crystal  symmetry  functional  result  lab value
BaSrTi2O6  Amm2  DFT-r2SCAN  cell parameter a 3.945 Å; lattice parameter b 7.899 Å; unit-cell edge length c 7.993 Å  -
A15 Nb3Al  Pm-3n  DFT-PBE  cell parameter a 5.191 Å; crystal density 7.258 g/cc; average nearest-neighbor distance 2.672 Å; average distance between Al and its 12 nearest neighbours 2.902 Å  a = 5.18 Å (A15, metastable, argon jet quenched from 1940 C), density = 7.3 g/cm³ (A15)